Calculated properties

DFT-LDA gives Tl2SBr6 (Fm-3m) a formation energy per atom of -0.68 eV/atom.